DFT results

Crystal, Case, Functional, Remark, "Change in apparent activation energy relative to the clean surface, both measured from the gas phase [eV]"
the reaction HCOOH* → CHOH* + O* on Ru(0001) precovered with 1.3 dmpd per nm², "1.59 nm² cell, dmpd: 2,4-dimethylpentadienyl", RPBE//rev-vdW-DF2, the clean surface's cell may differ in width, 0.07